First-principles data

* intermetallic Fe<sub>2</sub>Pd [Immm, No. 71], start: r²SCAN: G0W0@r2SCAN G0W0 electron lifetime at 2 eV 2.4 fs, electron inelastic mean free path λ at 2 eV in the G0W0 approximation 0.7 nm, G0W0 quasiparticle lifetime of holes 2 eV below the Fermi level 6.1 fs, inelastic mean free path (IMFP) of 2 eV holes from G₀W₀ 1.5 nm, electron inelastic mean free path λ at 5 eV in the G0W0 approximation 1.1 nm, hot-electron mean free path ratio (majority/minority spin) at 2 eV from one-shot GW 32.1
* intermetallic IrBe<sub>2</sub> [Cmcm, No. 63]: G0W0@r2SCAN G0W0 electron lifetime at 2 eV 18.0 fs, electron inelastic mean free path λ at 2 eV in the G0W0 approximation 8.7 nm, electron inelastic mean free path λ at 5 eV in the G0W0 approximation 2.4 nm, G0W0 quasiparticle lifetime of holes 2 eV below the Fermi level 8.0 fs, inelastic mean free path (IMFP) of 2 eV holes from G₀W₀ 3.0 nm